Simulation summary

Compound & Space group & Case & Functional & Result \\
\hline
MgSc6Ir5 & C2/m, no. 12 & Mn-on-Ir substitution (Mn_{Ir}) (site 1 of 3), on 1 of 10 sublattice sites & BEEF-vdW & density of states within about 0.4 eV of the Fermi level 0.557 states/eV per atom \\
chalcopyrite zinc silicon phosphide & I-42d, no. 122 & Co-on-Zn substitution (Co_{Zn}), on 1 of 8 sublattice sites & DFT-r2SCAN & substitution energy 0.80 eV \\
Al3PAs2 & Cmc21, no. 36 & - & DFT-PBEsol & energy of formation -0.48 eV per atom \\
(11-20)-oriented Mg2B surface & P-3m1, no. 164 & 9.4 Å slab & MGGAC & work function 3.85 eV \\